Calculated properties

At the r²SCAN level, an As-on-O substitution in monoclinic zirconium oxide (charge +1, on the O site with 3 Zr at 2.05 to 2.16 Å, atom: Zr with 6 O at 2.09 to 2.25 Å and 1 As at 2.54 Å, 2.4 Å from the defect) shows a ground-state Bader charge of Zr of 2.48 e and a Δq$_{Bader}$(Zr) relative to the pristine bulk of -0.18 e.